| crystal | space group | case | functional | work function [eV] |
|---|---|---|---|---|
| Co5Al4Ge | P4/mmm | (100) surface, ending in Al4Ge over 5 Co | r2SCAN meta-GGA | 3.93 |
| BiFeIrO6 | P-31c | (10-10) surface, ending in BiO2 (out of BiIrO4) over IrO2 (out of BiIrO4) and 2 O | r2SCAN meta-GGA | 4.82 |
| Cu4ZrSc3 (001) | P4/mmm | terminated by Cu over Sc, Cu and Zr | r2SCAN meta-GGA | 4.27 |
| V3Ga2MgO8 (110) | C2/m | terminated by V over Ga | r2SCAN meta-GGA | 4.11 |
| SrCuSb | P63/mmc | (0001) surface, ending in half a plane of Sr over CuSb | r2SCAN+rVV10 | 1.90 |
| Ni20Y6P13 (21-30) | P-6 | terminated by YNiP over NiP and P | r2SCAN meta-GGA | 4.26 |
| Sc4RuCu2Ga | R-3m | (10-11) surface, ending in Ga over Sc | r2SCAN meta-GGA | 3.88 |
| TiTe (10-12) | P63/mmc | terminated by Te over 2 Ti | r2SCAN meta-GGA | 3.97 |
| NbS (10-10) | P-6m2 | terminated by S over Nb | r2SCAN meta-GGA | 4.74 |
| Zr6CN3 (0001) | R3 | terminated by N over 3 Zr and C | r2SCAN meta-GGA | 4.21 |
| Hf3B4 (011) | Immm | terminated by Hf over Hf and B | r2SCAN meta-GGA | 3.67 |
| AuNi4Er (111) | F-43m | terminated by Au over Ni | r2SCAN meta-GGA | 4.87 |
| Zn10LaSr (011) | Pmmm | terminated by a half layer of Zn over 4 Zn | r2SCAN meta-GGA | 4.23 |
| In4AuEu (010) | Cmcm | terminated by a half layer of In over In | r2SCAN meta-GGA | 4.11 |
| In3S4 (100) | Fd-3m | terminated by In over 2 S | r2SCAN meta-GGA | 3.72 |
| In8RhU2 (100) | P4/mmm | terminated by 5 In over U2RhIn3 | r2SCAN meta-GGA | 4.27 |
| Ti4Sr4O11 (111) | Amm2 | terminated by Sr2O5 over 2 Ti | r2SCAN meta-GGA | 2.99 |
| Tm2Mn3Si5 | P4/mnc | (100) surface, ending in 3 Si over Tm | r2SCAN meta-GGA | 4.12 |
| shandite-type Tl2Pd3S2 (0001) | - | terminated by Tl over S | r2SCAN meta-GGA | 4.10 |
| NiAsS | P213 | (210) surface, ending in 2 As over 2 Ni | r2SCAN meta-GGA | 5.01 |
| CuMg4La (11-20) | P-62m | terminated by Mg over 2 Mg | r2SCAN meta-GGA | 3.42 |
| Co2Al2Si | P-3m1 | (01-11) surface, ending in Al over Co | r2SCAN meta-GGA | 4.58 |
| Ru2VGa | Fm-3m | (110) surface, ending in Ru2VGa over Ru2VGa | r2SCAN meta-GGA | 4.66 |
| NiSc3C4 (112) | Immm | terminated by C over Sc | r2SCAN meta-GGA | 3.38 |